| Compound | Space group | Method | Remark | Highest optical phonon frequency at Γ [cm-1] |
|---|---|---|---|---|
| Mn5Ni | P-62m | SevenNet-l3i5 (machine-learned potential) | without LO-TO splitting | 304 |